formula  system  functional  remark  highest defect-mode frequency in the harmonic, fixed-host approximation [1/cm]  QTAIM charge of that F atom [e]
F occupying the oxygen site in a-InGaZnO₄  charge -1, as a fluoride ion, with two electrons trapped near it, with F bonded to Ga at 2.02 Å, Zn at 2.08 Å, Zn at 2.13 Å  DFT-r2SCAN  a learned potential made the glass; the ion has left its site, so it's more like an interstitial near a neutral vacancy  397  -0.81